First-principles data

| crystal | case | theory | remark | result |
|---|---|---|---|---|
| non-crystalline SiO<sub>2</sub> with 4.1 surface OH per nm² | reaction O-SiH2I* + H2O → O-SiH2(OH)* + HI (co-reactant's ligand exchange; following O-H* + SiH2I2 → O-SiH2I* + HI; the grafted Si is bonded to one O of the surface), A = 1.45 nm² per surface cell | ωB97M-V//r2SCAN+rVV10 with a CCSD(T) cluster correction | r2SCAN+rVV10 missed its lab check on barriers; one patch of a glass that a learned potential made | activation barrier relative to the adsorbed state 0.80 eV; transition-state energy relative to the separated reactants 0.30 eV; reverse activation energy from the adsorbed products 0.99 eV |
| stepped Si(001)-(2×1) with rebonded SB steps, H-terminated except at the reaction site | reaction SiHCl3(g) → SiHCl2* + Cl* (dissociative adsorption) at two neighbouring rebonded atoms at a step's foot (bare Si and bare Si), A = 4.73 nm² per surface cell | RPBE//r2SCAN+rVV10 | r2SCAN+rVV10 missed its lab check on barriers; a barrierless path may exist; a lower path may exist | activation barrier relative to the adsorbed state 0.20 eV; transition-state energy relative to the separated reactants 0.45 eV; activation energy of the reverse reaction 2.27 eV; overall activation energy, largest rise from any state to a later one 0.45 eV |